Formula	Case	Functional	Remark	Et − Ev (0/-1), Si [eV]	Thermodynamic transition level (0/-1), energy below the conduction band minimum of Si [eV]	Defect level (0/-1) above EV of a-SiO2 [eV]	Trap depth below the conduction band of amorphous SiO2, 0/-1 transition [eV]
interstitial Si near the interface of SiO2 on Si(001) (model 3)	5.4 Å into the Si from interface 1, bonded to 4 Si at charge +2, bonded to 4 Si at charge -1	DFT-HSE06	one site in one model; one charge is only metastable; the defect moves or rebonds away from this site; this method missed its lab check	1.23	-0.11	4.64	2.83